Simulation summary

| Formula | Functional | Remark | Exchange frequency per pathway with a surface atom at 25 °C [s⁻¹] | Exchange frequency per pathway with a surface atom at 100 °C [s⁻¹] | Exchange frequency per pathway with a surface atom at 250 °C [s⁻¹] | Exchange frequency per pathway with a surface atom at 400 °C [s⁻¹] |
|---|---|---|---|---|---|---|
| Mg/Al(110) (single adatom) | transition-state theory on PBEsol with r2SCAN+rVV10's prefactor | the same calculation in r2SCAN+rVV10 missed its lab check on barriers; the prefactor is assumed, and may be tenfold off | 8.2e+07 | 7.1e+08 | 8.2e+09 | 3.2e+10 |
| Zr/Mo(211) (single adatom) | transition-state theory on PBEsol with r2SCAN+rVV10's prefactor | the same calculation in r2SCAN+rVV10 missed its lab check on barriers; the prefactor is assumed, and may be tenfold off | 2.4e-13 | 2.5e-08 | 0.013 | 20 |
| isolated W adatom on Cu(100) with 25% Zn in the top layer | transition-state theory on RPBE with r2SCAN+rVV10's prefactor | not checked against measurements; the adatom is metastable, as it's lower once it enters or rearranges the surface; functionals disagree on its spin; the added element's arrangement is assumed; the prefactor is assumed, and may be tenfold off | 1.1e+06 | 2.1e+07 | 6.1e+08 | 3.9e+09 |
| Mg/Rh(110) (single adatom) | transition-state theory on RPBE with PBEsol's prefactor | the same calculation in r2SCAN+rVV10 missed its lab check on barriers; the prefactor is assumed, and may be tenfold off | 3.6 | 870 | 460000 | 1.5e+07 |
| Ag/Ag(110), single adatom | transition-state theory on r2SCAN+rVV10 | this method missed its lab check on barriers; the prefactor is assumed, and may be tenfold off | 1.7e+07 | 1.7e+08 | 2.4e+09 | 1e+10 |
| Ta/Ir(100) (single adatom) | transition-state theory on RPBE with r2SCAN+rVV10's prefactor | the same calculation in r2SCAN+rVV10 missed its lab check on barriers; the prefactor is assumed, and may be tenfold off | 2.7e-07 | 0.0017 | 37 | 9300 |
| a single Cr adatom on Pt(100) | transition-state theory on RPBE with r2SCAN+rVV10's prefactor | the same calculation in r2SCAN+rVV10 missed its lab check on barriers; the prefactor is assumed, and may be tenfold off | 1.3e+06 | 2.6e+07 | 8.1e+08 | 5.4e+09 |